Crystal	Space group	Theory	Cell volume per atom [A^3/atom]
AuCuBi2O2Se2	P-4m2	r2SCAN	18
Sn2SeTe	Pmn21	r2SCAN+rVV10	30